DFT results

Q: What does scalar-relativistic Hartree-Fock give for the Xe–La pair (neutral atoms, isolated) (lowest electronic state found, relative to the separate atoms) (remark: not checked against measurements)?
A: The pair interaction energy at an interatomic distance of 1.4 Å is 97.84 eV, the pair interaction energy at an interatomic distance of 1.5 Å is 72.10 eV, the pair interaction energy at an interatomic distance of 1.6 Å is 53.17 eV, the pair interaction energy at an interatomic distance of 1.8 Å is 28.73 eV, the pair interaction energy at an interatomic distance of 2 Å is 15.75 eV and the pair interaction energy at an interatomic distance of 2.2 Å is 8.770 eV.

Q: What does scalar-relativistic PBE0 give for the Na–P pair (neutral atoms, isolated) (lowest electronic state found, relative to the separate atoms) (remark: not checked against measurements)?
A: The pair interaction energy at an interatomic distance of 1.4 Å is 10.20 eV, the pair interaction energy at an interatomic distance of 1.5 Å is 7.538 eV, the pair interaction energy at an interatomic distance of 1.6 Å is 5.477 eV, the pair interaction energy at an interatomic distance of 1.8 Å is 2.272 eV, the pair interaction energy at an interatomic distance of 2 Å is 0.463 eV and the pair interaction energy at an interatomic distance of 2.2 Å is -0.676 eV.

Q: What does scalar-relativistic ωB97M-V give for an isolated pair of neutral Mg and Mo atoms (lowest electronic state found, relative to the separate atoms) (remark: not checked against measurements)?
A: The pair interaction energy at an interatomic distance of 1.1 Å is 65.55 eV, the pair interaction energy at an interatomic distance of 1.2 Å is 43.35 eV, the pair interaction energy at an interatomic distance of 1.3 Å is 28.89 eV, the pair interaction energy at an interatomic distance of 1.4 Å is 19.68 eV, the pair interaction energy at an interatomic distance of 1.5 Å is 13.83 eV and the pair interaction energy at an interatomic distance of 1.6 Å is 10.08 eV.

Q: What does scalar-relativistic ωB97M-V give for an isolated pair of neutral La and Lu atoms (lowest electronic state found, relative to the separate atoms) (remark: not checked against measurements)?
A: The pair interaction energy at an interatomic distance of 0.4 Å is 8492.2 eV, the pair interaction energy at an interatomic distance of 0.45 Å is 5840.7 eV, the pair interaction energy at an interatomic distance of 0.5 Å is 4153.1 eV, the pair interaction energy at an interatomic distance of 0.6 Å is 2251.6 eV, the pair interaction energy at an interatomic distance of 0.7 Å is 1276.2 eV and the pair interaction energy at an interatomic distance of 0.8 Å is 753.7 eV.

Task: estimate the scalar-relativistic ωB97M-V result for an isolated pair of neutral V and W atoms (lowest electronic state found, relative to the separate atoms) (remark: not checked against measurements; lacks spin-orbit coupling, which matters here).
Answer: pair interaction energy at an interatomic distance of 1 Å 121.6 eV, pair interaction energy at an interatomic distance of 1.1 Å 70.37 eV, pair interaction energy at an interatomic distance of 1.2 Å 39.64 eV, pair interaction energy at an interatomic distance of 1.3 Å 21.15 eV, pair interaction energy at an interatomic distance of 1.4 Å 10.32 eV and pair interaction energy at an interatomic distance of 1.5 Å 4.358 eV

Task: estimate the scalar-relativistic LDA result for the O–Kr pair (neutral atoms, isolated) (lowest electronic state found, relative to the separate atoms) (remark: not checked against measurements).
Answer: pair interaction energy at an interatomic distance of 0.45 Å 820.2 eV, pair interaction energy at an interatomic distance of 0.5 Å 607.7 eV, pair interaction energy at an interatomic distance of 0.6 Å 353.1 eV, pair interaction energy at an interatomic distance of 0.7 Å 211.0 eV, pair interaction energy at an interatomic distance of 0.8 Å 123.9 eV and pair interaction energy at an interatomic distance of 0.9 Å 71.41 eV

Q: What does scalar-relativistic ωB97M-V give for an isolated pair of neutral P and Hf atoms (lowest electronic state found, relative to the separate atoms) (remark: not checked against measurements; lacks spin-orbit coupling, which matters here)?
A: The pair interaction energy at an interatomic distance of 1.5 Å is 11.48 eV, the pair interaction energy at an interatomic distance of 1.6 Å is 5.990 eV, the pair interaction energy at an interatomic distance of 1.8 Å is -0.495 eV and the pair interaction energy at an interatomic distance of 2 Å is -3.082 eV.

Task: estimate the scalar-relativistic ωB97M-V result for an isolated pair of neutral Kr and Tl atoms (lowest electronic state found, relative to the separate atoms) (remark: not checked against measurements).
Answer: pair interaction energy at an interatomic distance of 0.8 Å 668.3 eV, pair interaction energy at an interatomic distance of 0.9 Å 414.2 eV and pair interaction energy at an interatomic distance of 1 Å 261.9 eV